DFT results

According to harmonic transition-state theory on optB88-vdW//rev-vdW-DF2, decomposition of adsorbed CH3N(C)CH2 to adsorbed CH3NC and adsorbed CH2 on the Cu(111) surface (remark: the same calculation in rev-vdW-DF2 missed its lab check on barriers; a stray imaginary mode, so a lower structure may lie near) has a log10 of the forward rate constant in s⁻¹ (200 °C) of 2.5, a log10 of the forward rate constant in s⁻¹ (300 °C) of 4.4, a log10 of the forward rate constant in s⁻¹ (400 °C) of 5.7 and a log10 of the backward rate constant in s⁻¹ (300 °C, per site at unit coverages) of 1.8.